Simulation summary

| formula | space group | theory | result |
|---|---|---|---|
| CuCoO2 delafossite | - | r2SCAN+U | mass density 6.54 g cm⁻³; energy above the convex hull of competing phases -11 meV per atom |
| CrPaF7 | Imma | r2SCAN+U | V/N 18.3 A^3/atom |
| TlFeCl3F | Amm2, #38 | r2SCAN+U+rVV10 | V/N 24.3 A^3/atom |
| Cs2NaLaH6 | Fm-3m, #225 | PBE | heat of formation -0.20 eV atom⁻¹ |